bare (0001) face of ruthenium, reaction AlMe3 → C3H8Al* + H* (by C-H scission; AlMe3 = trimethylaluminium) at a full inhibitor layer of aniline (bound by aniline → C6H6N* + ½ H2; 1.9 per nm²), A = 1.57 nm², P = 10 Pa; transition-state theory on r2SCAN+rVV10 (remark: not checked against measurements; an unconfirmed saddle; assumes that the H is carried off; other bonds change too; with estimated vibrations); log10 of the net turnover frequency in s⁻¹ at 150 °C, neglecting competing reactions: 4.5; log10 of the net turnover frequency in s⁻¹ at 250 °C, neglecting competing reactions: 4.4; log10 of the net turnover frequency in s⁻¹ at 350 °C, neglecting competing reactions: 4.4
hydroxylated α-cristobalite SiO<sub>2</sub>(101) (4.9 single silanols/nm²), reaction O-H* + MoOCl4 → O-MoCl4(OH)*, A = 1.63 nm², P = 10 Pa; transition-state theory on HSE06-D3(BJ)//r2SCAN+rVV10 (remark: r2SCAN+rVV10 missed its lab check on sticking probabilities; a higher saddle may lie on the way; the product can fall back, so it assumes a further step that takes 1 s; with estimated vibrations); log10 of the net turnover frequency in s⁻¹ at 150 °C, neglecting competing reactions: -8.8; log10 of the net turnover frequency in s⁻¹ at 250 °C, neglecting competing reactions: -9.7; log10 of the net turnover frequency in s⁻¹ at 350 °C, neglecting competing reactions: -10.4; log10 of the net turnover frequency in s⁻¹ at 450 °C, neglecting competing reactions: -10.8